First-principles data

Q: What does HSE give for fluorine replacing oxygen paired with tungsten replacing hafnium in HfO$_4$Zr [Pc] (polar orthorhombic phase, Hf and Zr in alternate (001) planes, charge -1, spin 1, on the O site with 2 Hf and 1 Zr at a mean 2.11 Å, about C1 symmetry, nucleus: O with 1 W at 2.05 Å, 1 Hf at 2.11 Å and 2 Zr at 2.13 to 2.22 Å, 2.05 Å from the atom with the most spin)?
A: The isotropic ¹⁷O hyperfine coupling a is 1.24 MHz, the axial ¹⁷O hyperfine coupling b (A∥ = a + 2b) is 2.97 MHz, the quadrupole coupling eQVzz/h of ¹⁷O is -1.64 MHz, the field-gradient asymmetry η is 0.52, the net spin on the atom (in its Voronoi cell) is 0.062 electrons and the net p spin on the atom (in its PAW sphere) is 0.014 electrons.

Q: What does LAK on r2SCAN geometries give for a Ga atom (bonded to 5 O; 3.82 Å from the defect) at an O vacancy holding one H (charge -1; as H on metal; the missing O was bonded to 1 In and 2 Ga; nearest metals Ga at 1.9 Å, In at 2.0 Å, Ga at 2.5 Å, Zn at 2.7 Å and In at 3.1 Å) in a-InGaZnO (In:Ga:Zn = 1:2:1) (remark: such values missed their lab check; a learned potential made the glass; metals trap two of the electrons, and in HSE06 such forms are almost never as stable as charge +1; includes a lasting rearrangement of the glass)?
A: The quadrupole coupling C_Q of ⁷¹Ga is 19.5 MHz.

Task: estimate the rev-vdW-DF2 result for an ordered monolayer of the phosphonic acid C4H11O3P (R-PO(OH)2 → RPO3* + H2, R = butyl) on Al(111) (clean surface) (molecules packed at 3.63 per nm², 1 to a cell) (remark: not checked against measurements).
Answer: work function of the uncoated surface 4.25 eV

Task: estimate the HSE06 on r2SCAN geometries result for an O atom (bonded to 2 In and 1 Ga; 1.49 Å from the defect) at interstitial H (charge +1; as a hydroxyl; nearest metals Zn at 2.4 Å, Zn at 2.5 Å, In at 2.5 Å, Ga at 2.7 Å and In at 2.7 Å) in amorphous In-Ga-Zn oxide (In:Ga:Zn = 2:1:3) (remark: such values missed their lab check; a learned potential made the glass; includes a lasting rearrangement of the glass).
Answer: quadrupole coupling C_Q of ¹⁷O 2.53 MHz

Task: estimate the transition-state theory on HSE06-D3(BJ)//r2SCAN+rVV10 result for the reaction Y-O-H* + SiH(NMe2)3 → Y-O-SiH(NMe2)2* + HNMe2 (next cycle's ligand exchange; following O-H* + YCp3 → O-Y(C5H5)2* + CpH and then O-Y(C5H5)2* + H2O → O-Y(C5H5)(OH)* + CpH and then O-Y(C5H5)(OH)* + H2O → O-Y(OH)2* + CpH; the grafted Y is bonded to three O and one OH of the surface) on SiO$_2$(101) (α-cristobalite, 4.9 single silanols/nm²) (cell area 1.63 nm²) (remark: r2SCAN+rVV10 missed its lab check on barriers; a barrierless path may exist; a higher saddle may lie on the way; a surface group had already gained or lost an atom, unlike in the equation; the reference surface relaxed to a lower form; the starting fragment isn't quite the equation's).
Answer: log10 of the rate constant of crossing the barrier in s⁻¹ (from the adsorbed state, 100 °C) -3.6, log10 of the rate constant of crossing the barrier in s⁻¹ (from the adsorbed state, 200 °C) -0.4, log10 of the rate constant of crossing the barrier in s⁻¹ (from the adsorbed state, 300 °C) 1.6 and log10 of the rate constant of crossing the barrier in s⁻¹ (from the adsorbed state, 400 °C) 3.1

Task: estimate the LAK on r2SCAN geometries result for a Ga atom (bonded to 5 O; 3.24 Å from the defect) at an O vacancy with one H 2.8 Å away (charge -1; as H on metal; the missing O was bonded to 3 Ga; the metals nearest to the vacant site are Ga at 1.5 Å, Ga at 1.6 Å, Ga at 2.3 Å, Ga at 2.9 Å and Ga at 3.1 Å) in amorphous Ga-Zn-O with Ga:Zn = 5:1 (remark: such values missed their lab check; a learned potential made the glass; metals trap two of the electrons).
Answer: quadrupole coupling C_Q of ⁷¹Ga 19.4 MHz

Task: estimate the r²SCAN result for a Ga atom (bonded to 5 O; to 4 O without the defect; 3.70 Å from the defect) at interstitial H (charge -1; as a hydroxyl; nearest metals Ga at 2.4 Å, Zn at 2.5 Å, Zn at 2.7 Å, Ga at 3.2 Å and Ga at 3.2 Å) in amorphous Ga-Zn-O with Ga:Zn = 2:1 (remark: not checked against measurements; a learned potential made the glass; metals trap two of the electrons; without the cell's charged background, about 0.2 eV higher per unit of positive charge; with the core hole its sign may differ).
Answer: initial-state Ga 1s binding-energy shift (relative to its element's mean in the defect-free film) 0.43 eV and initial-state Ga 1s binding-energy shift (relative to the same atom without the defect) -0.32 eV

Q: What does r²SCAN give for antisite arsenic on the gallium sublattice paired with magnesium replacing gallium in AsGa (defect charge of +1) (remark: such values missed their lab check; one k-point can split like atoms by about 0.3 eV)?
A: The initial-state As 3d binding-energy shift from the perfect crystal (one atom 1.5 Å from the defect's centre) is 0.60 eV, the initial-state As 3d binding-energy shift from the perfect crystal (one atom 2.0 Å from the defect's centre) is 2.41 eV, the initial-state As 3d binding-energy shift from the perfect crystal (mean over 2 atoms 3.2 Å from the defect's centre, the lower in value of 2 sorts there) is -0.35 eV, the initial-state As 3d binding-energy shift from the perfect crystal (mean over 2 atoms 3.2 Å from the defect's centre, the higher in value of 2 sorts there) is 1.01 eV, the initial-state As 3d binding-energy shift from the perfect crystal (one atom 4.3 Å from the defect's centre, the lower in value of 2 sorts there) is -0.38 eV and the initial-state As 3d binding-energy shift from the perfect crystal (one atom 4.3 Å from the defect's centre, the higher in value of 2 sorts there) is 1.01 eV.

Q: What does r²SCAN give for (001) cleavage with W replacing Mo atoms at the fracture plane in MoSi$_2$ [I4/mmm] (C11b structure, W sheet of 2.44 nm⁻² or 1 per 4 primitive surface cells, uncharged cell, fracture plane between atomic layers spaced 1.33 Å, Si outermost on each face) (remark: not checked against measurements)?
A: The change in the rigid work of separation per W atom (from the pure crystal's) is 0.12 eV, the peak traction (in rigid separation) is 35.7 GPa and the relative change in the peak traction (from the pure crystal's) is 0.9 %.

Q: What does PW6B95-D3(BJ)//ωB97X-D3(BJ) give for the gas-phase insertion Co(tmeda)Cl2 + SiF2 → Co(SiClF2)(tmeda)Cl (tmeda: tetramethylethylenediamine) (remark: the same calculation in ωB97M-V missed its lab check on transition metals' reaction enthalpies)?
A: The reaction enthalpy at 298 K is -119.8 kJ/mol.

Q: What does r²SCAN give for S replacing Mo at the coincidence heterointerface of the tetragonal polymorph of MoSi$_2$, (110) face, and the N-terminated (0001) face of WC-prototype TaN (lowest-energy site, one solute atom per 0.71 nm², 4:9 surface unit cell match, twist angle 0.1°, TaN strain 2.8% and 2.5%) (remark: an idealized interface, with no sites tried inside the TaN)?
A: The shortest S-Si distance from the solute is 2.15 Å, the shortest S-Mo distance from the solute is 2.35 Å, the shortest S-N distance from the solute is 2.39 Å, the Bader charge of the S solute is -1.05 e and the Voronoi volume of the S solute is 14.8 Å³.

Task: estimate the HSE06 (relaxed in HSE06) + transition-state theory with r2SCAN prefactors result for O-site vacancy in amorphous quaternary In–Ga–Zn–O, In:Ga:Zn = 2:3:1 (174-atom supercell, sample 8) (remark: a learned potential made the glass; not checked against measurements; corrected for the glass's own relaxation).
Answer: log10 of the defect's diffusivity in cm²/s (at 100 °C, Fermi level at the conduction band minimum, with trapping at charge 0) -16.3, log10 of the defect's diffusivity in cm²/s (at 200 °C, Fermi level at the conduction band minimum, with trapping at charge 0) -13.3, log10 of the defect's diffusivity in cm²/s (at 300 °C, Fermi level at the conduction band minimum, with trapping at charge 0) -11.3 and log10 of the defect's diffusivity in cm²/s (at 400 °C, Fermi level at the conduction band minimum, with trapping at charge 0) -10.0

Q: What does HSE give for germanium replacing aluminum paired with germanium replacing aluminum in AlN (charge -1, spin 1/2, about Cs symmetry, nucleus: Al with 4 N at 1.87 to 1.89 Å, 3.24 Å from the atom with the most spin, mean of 2 alike) (remark: this charge is never the stable one; the isotropic part lacks core polarization)?
A: The principal ²⁷Al hyperfine value (smallest in size) is 8.40 MHz, the principal ²⁷Al hyperfine value (middle in size) is 8.71 MHz and the principal ²⁷Al hyperfine value (largest in size) is 13.3 MHz.

Task: estimate the ωB97M-V/SMD//B3LYP-D4 with 12 explicit outer waters result for the 0/−1 couple of [TiCl$_3$(OH)(H$_2$O)$_2$] in water (remark: the method's mean absolute error on like measurements is 0.19 V).
Answer: standard reduction potential vs SHE 0.27 V

Q: What does r2SCAN ΔSCF on r2SCAN+rVV10 geometries give for a surface Pt atom (bonded to H and 9 Pt; level with the adsorbate-free surface's top heavy atom; one of 5 alike) beside reacted SiH4 (split into SiH (on Pt) and 3 × H (on Pt)) on adsorbate-free Pt (111) facet (adsorbed at an areal density of 0.94/nm²) (remark: its lab check passed, but had no case like this; other products may be lower)?
A: The core-level Pt 4f7/2 binding energy (from the Fermi level, calibrated to one measured line) is 70.93 eV, the core-level Pt 4f7/2 binding-energy shift (relative to the substrate's own line) is -0.13 eV, the initial-state part of the Pt 4f7/2 shift (relative to the substrate's own line) is -0.33 eV and the final-state (screening) part of the Pt 4f7/2 shift (relative to the substrate's own line) is 0.20 eV.

Task: estimate the HSE06-D3(BJ)//r2SCAN+rVV10 result for the etch step (*Si)SiBr3 + H(g) → *Si• + SiHBr3(g) (H• breaking the last Si-Si back bond) on Si(111):H (1 H per top Si) (cell area 1.15 nm²) (remark: not checked against measurements).
Answer: reaction energy (from the separated reactants to the separated products) -0.47 eV, reaction energy (from the separated reactants to the adsorbed products, before desorption) -0.99 eV and desorption energy of the gaseous product 0.52 eV

Task: estimate the r2SCAN+rVV10 result for perovskite CaTiO3 with 2 Na for Ca and 2 Ta for Ti in 8 formula units (one quasi-random cell, stress-free, space group P1, pseudocubic axes a ≤ b ≤ c) (remark: not checked against measurements; the perovskite cell's tilts and polarity may come from its cation order; the cell is polar, so this may be a frozen ferroelectric's response; includes local shifts around the defects).
Answer: ionic polarization from formal charges 14.2 μC/cm²

Task: estimate the B2GP-PLYP-D3(BJ)//ωB97X-D3(BJ) result for the gas-phase dissociation AsH(NEtMe)2 → AsH(NEtMe) + NEtMe (remark: not checked against measurements).
Answer: bond dissociation energy at 0 K 2.28 eV

Task: estimate the DD-PBE0 result for the fluorine-on-oxygen substitutional defect in InGaZnO$_4$ (amorphous, 3 K/ps cooling) (O site with bonds of 1.96 Å to Zn, 2.02 Å to Ga, and 2.19 and 2.26 Å to In before substitution) (remark: a learned potential made the glass; not checked against measurements; one site in one model).
Answer: Fermi level, counted upwards from the conduction band minimum, at which the ion takes two electrons and parts into a neutral O vacancy and a distant ion (charge +1) 0.31 eV

Q: What does HSE06 on r2SCAN geometries give for an O atom (bonded to 2 In and 1 Ga; 2.93 Å from the defect) at an O vacancy (charge +2; the missing O was bonded to 2 In and 2 Ga; nearest metals Ga at 2.0 Å, Ga at 2.1 Å, In at 2.6 Å, In at 2.7 Å and In at 3.6 Å) in amorphous In-Ga-O with In:Ga = 3:1 (remark: such values missed their lab check; a learned potential made the glass)?
A: The quadrupole coupling C_Q of ¹⁷O is 6.21 MHz.

Q: What does r²SCAN give for V_O with added N near the a-Al$_2$O$_3$/a-InGaZnO$_4$ interface (1.2 Å into the a-Al$_2$O$_3$ from interface 1) (remark: one site in one model; the glass itself may hold the carrier; the passivant doesn't stay bonded at the defect; includes a wider rearrangement of the stack; an unsure charge correction; its depth differs with its charge; the same calculation in HSE06 missed its lab check)?
A: The transition level above valence band of amorphous InGaZnO4 (+5/+4) is 0.33 eV.

Task: estimate the GGA-PBEsol result for Mn2/Rh(111) (lowest-energy 2D structure, lying flat).
Answer: shortest Mn-Mn distance within the cluster 2.75 Å, shortest distance to a surface Rh atom 2.44 Å, net Bader charge on the cluster 1.07 e, net Hirshfeld spin moment on the cluster 0.0 μB and adhesion energy against the free cluster frozen in this shape (positive if bound) 7.13 eV

Task: estimate the r2SCAN+rVV10 result for tetragonal Hf$_{0.5}$Zr$_{0.5}$O$_2$:Si,Ce (P42/nmc, 3.12% Si and 3.12% Ce relative to all cations) (cell and ions relaxed to zero stress, single Hf$_{15}$Zr$_{15}$SiCeO$_{64}$ SQS cell) (remark: the tetragonal cell is distorted, and is tetragonal only on average).
Answer: density 8.092 g/cm³ and effective polar phonon frequency 225 cm-1

Q: What does r2SCAN with semicore states give for an O atom (bonded to 3 In and 1 Zn at 2.03 to 2.21 Å) in a-InGaZnO (In:Ga:Zn = 3:2:1) (quenched structure 3, no defects) (remark: such values missed their lab check; a learned potential made the glass)?
A: The quadrupole coupling C_Q of ¹⁷O is -2.91 MHz.